TiRh2Zn (Pmmm, no. 47) by HSE -> DOS near EF (about ±0.2 eV) 0.160 states/eV per atom, Fermi velocity averaged over the Fermi surface 4.000 10⁵ m/s, Voigt–Reuss–Hill shear modulus 94.82 GPa, E_VRH 246.1 GPa, Poisson's ratio νH in the Hill approximation 0.298, longitudinal wave velocity of the polycrystalline aggregate 5.878 km/s